Calculated properties

- trigonal Ga2HgS2 [P-3m1, no. 164]: r2SCAN+rVV10 volume per atom 23 Å^3/atom
- hexagonal PtLaSb [P6_3mc, no. 186]: r²SCAN volume per atom 26 Å^3/atom
- cubic OsSc [Pm-3m, no. 221]: r²SCAN volume per atom 16 Å^3/atom
- orthorhombic Au3AgCs3 [Cmcm, no. 63]: r2SCAN+rVV10 volume per atom 33 Å^3/atom
- tetragonal SnIn2CdP4 [I-4, no. 82]: r2SCAN+rVV10 volume per atom 25 Å^3/atom
- orthorhombic Ga3Be2Co6Ti [Immm, no. 71]: r²SCAN volume per atom 11 Å^3/atom
- La5Pd4S [Immm]: GGA-PBEsol volume per atom 25 Å^3/atom
- tetragonal Ag2CaSi2 [I4/mmm, no. 139]: r²SCAN volume per atom 19 Å^3/atom
- triclinic W2V2O11 [P-1, no. 2], no spin: r2SCAN+U volume per atom 13 Å^3/atom
- orthorhombic Mo2Si [Fddd, no. 70]: r²SCAN volume per atom 14 Å^3/atom
- hexagonal IrRe3 [P6_3/mmc, no. 194]: r²SCAN volume per atom 14 Å^3/atom
- tetragonal Co2V3PN [P4/mmm, no. 123]: r²SCAN volume per atom 11 Å^3/atom